First-principles data

r²SCAN+rVV10//rev-vdW-DF2 gives SiH4* + Cl* → SiH3* + HCl* on Ir(111) (7.8 Cl/nm² precoverage) (1.03 nm² cell) (remark: the same calculation in rev-vdW-DF2 missed its lab check on clean surfaces' barriers; a pose with a barely broken bond is lower; an adsorbed state may be short-lived; only a state on top of the layer, and a chemisorbed one may have been missed; it may split as it lands; the search may have missed a lower arrangement of the layer; only an estimate, as no saddle converged; the top lies below the separated reactants or products) a transition-state energy relative to the separately adsorbed reactants of -0.92 eV.